According to PBE, Ti2VCN2 in P-3m1 (remark: doubtful) has a calculated band gap Eg of 0.00 eV.
At the LDA level, TaWP2Cl2 in P-6m2 shows a calculated band gap Eg of 0.00 eV.
According to PBE, CsLaTi2S6 in P-6m2 (under an applied pressure of 4.5 GPa) has a calculated band gap Eg of 0.00 eV.
At the PBE level, ordered Ba0.5Sr0.5HfO3 in P4/mmm (-1% [010] uniaxial strain) shows a calculated band gap Eg of 3.57 eV.